First-principles data

According to transition-state theory on rev-vdW-DF2//r²SCAN+rVV10, tetrakis(dimethylamido)hafnium adsorbed on a full inhibitor layer of (3-aminopropyl)triethoxysilane (bound by APTES + H* → SiC7H18NO2* + C2H6O; 1.4 per nm²) on amorphous SiO2 with 4.1 OH per nm² (1.45 nm² cell, gas at 10 Pa) (remark: not checked against measurements; one patch of a glass that a learned potential made; the slab has a lower form; with estimated vibrations) has a log10 of the equilibrium fractional coverage by the intact molecule, ignoring reactions (250 °C) of -10.4. According to PBE0-D3(BJ)//ωB97X-D3(BJ), the gas-phase dissociative ionization e⁻ + RuCpEt(CO)2 → RuCp(CO)2⁺ + C2H5 + 2 e⁻ (remark: not checked against measurements) has a thermochemical threshold energy at 0 K of 9.06 eV.